Simulation summary

Within r2SCAN+U shifted to the HSE06 gap, orthorhombic BaLa3Cr3TiO12 (Pmmm) is found to have an E_onset (direct absorption, α = 1/μm) of 3.40 eV, a calculated energy difference ΔE (absorption onset minus band gap) of 0.04 eV, an E_onset (direct absorption, α = 10/μm) of 3.95 eV, an optical absorption coefficient for vertical transitions at a wavelength of 589 nm of 0.00 per μm and a limiting efficiency of a 0.5-micrometre-thick solar cell based on the direct absorption spectrum of 1.6 %. Within r2SCAN+rVV10 shifted to the HSE06 gap, CsAs2Se4 (P-1) is found to have a refractive index in the long-wavelength limit of 3.04, an ε_inf of 9.22, a real part of the complex refractive index at 589 nm of 3.92, a long-wavelength birefringence of 0.755, a refractive-index anisotropy at 589 nm of 1.535 and an E_onset (direct absorption, α = 1/μm) of 2.14 eV. tetragonal YSc2Ag2 (P4/mbm) was studied in r2SCAN, where its mean atomic volume equals 22.9 Å³ per atom. Ba2TeO5 (C2/c) was studied in r2SCAN shifted to the HSE06 gap, where its n (λ = 589 nm, E nearly ⊥ bc) equals 1.93, its n(589 nm) at 9° from c equals 1.95 and its refractive index at 589 nm for light polarized along b equals 1.95.